First-principles data

Ge4Se3S in P-1, No. 2, point defect Ti_i, an ordered alloy
functional: r²SCAN+rVV10
Bader charge of the Ti atom (defect charge +4): 1.67 e
Bader charge of the Ti atom (defect charge +3): 1.55 e
Bader charge of the Ti atom (defect charge +2): 1.44 e
Bader charge of the Ti atom (defect charge 0): 1.44 e
Bader charge of the Ti atom (defect charge -1): 1.50 e
Bader charge of the Ti atom (defect charge -2): 1.34 e